We ran GGA-PBEsol on cadmium substituting for zinc (CdZn) in tetragonal Ag1 Mg5 Zn2 (I4/mcm, tetragonal) (Cd doping level: 12.5%) and found that its density of states within about 0.4 eV of the Fermi level is 0.330 states/eV per atom.